Simulation summary

* self-trapped holes (a peroxide at charge +2) in amorphous InGaZnO4, on atoms within a few Å of an O site at the top of the valence band, originally bonded to Zn at 1.87 Å, Zn at 1.90 Å, In at 2.06 Å: DD-PBE0 (remark: a learned potential made the glass; not checked against measurements, and a related check on crystals missed; one site in one model) (2+/0) CTL below the CBM 2.34 eV, (2+/0) CTL above the VBM 1.18 eV